Computed values

- CsTbP4O12 [P2_1]: r²SCAN distance to the next valence band 0.00 eV
- SrNb8O14 (strontium niobium oxide) [Pbam]: r²SCAN distance to the next valence band 0.00 eV
- C13H8BrNO3S [P-1]: r2SCAN+rVV10 distance to the next valence band 0.00 eV
- NASICON-type BaTi4(PO4)6: r²SCAN distance to the next valence band 0.00 eV
- N2S3O [Cc]: r2SCAN+rVV10 distance to the next valence band 0.00 eV
- La2CuInSe4 [Cmcm]: r2SCAN+rVV10 distance to the next valence band 0.00 eV
- Rb3CuS2 (rubidium copper sulfide) [R-3c]: r2SCAN+rVV10 distance to the next valence band 0.00 eV
- BaSrMgWO6 [F-43m]: r²SCAN distance to the next valence band 0.00 eV